DFT results

With r2SCAN+SOC, we obtain for CdAs2 [I4122] an E_g (r2SCAN+SOC) of 0.63 eV. In the lab, it shows a band gap of 1.0 eV (298 K).
With r2SCAN+SOC, we obtain for Tl2ScInF6 [R-3, rhombohedral] a valence-band spin splitting of 0.00 meV, a valence-band spin-splitting coefficient α of 0.00 eV Å, a conduction-electron spin splitting of 0.00 meV and a conduction-band spin-splitting coefficient α of 0.00 eV Å.
Calculations on NaBa2ReO6 [Fm-3m, cubic] with r²SCAN yield an effective mass of electrons of 1.10 m_e.
Calculations on NbVCo2Sn2 [Pm, monoclinic] with r2SCAN shifted to the HSE06 gap yield a calculated absorption onset relative to the band gap of 0.41 eV, a direct absorption edge (α = 10 μm⁻¹) of 1.87 eV, an absorption coefficient at 589 nm from direct transitions of 73 per μm and a photovoltaic efficiency limit of a 0.5 μm film from direct optical transitions of 21.5 %.
Calculations on MgCr3O(PO4)3 [P21/m, monoclinic] with HSE06 yield a calculated band gap E_g of 3.40 eV.
Calculations on TaMoSi [P-62m, hexagonal] with r²SCAN yield an EFG V_zz (Ta) of 18.6 ×10²¹ V/m², a (V_xx − V_yy)/V_zz at the Ta site of 0.39, a Ta quadrupolar coupling constant C_Q (absolute value) of 1425 MHz, a position of the highest-frequency peak in the tantalum NQR spectrum of 300 MHz, an EFG V_zz (Mo) of 4.23 ×10²¹ V/m² and a (V_xx − V_yy)/V_zz at the Mo site of 0.80.
Calculations on HfNi4P2 [P42/mnm, tetragonal] with r²SCAN yield an interband part of Im ε(ω) at a photon energy of 0.5 eV of 80, an interband part of Im ε(ω) at a photon energy of 0.75 eV of 55, an interband part of Im ε(ω) at a photon energy of 1 eV of 38, an interband part of Im ε(ω) at a photon energy of 1.25 eV of 23, an interband part of Im ε(ω) at a photon energy of 1.5 eV of 20 and an interband part of Im ε(ω) at a photon energy of 2 eV of 11.
Calculations on KNaLiI3 [P21/m] with r2SCAN+rVV10 yield an atomic volume of 36.1 Å³ per atom.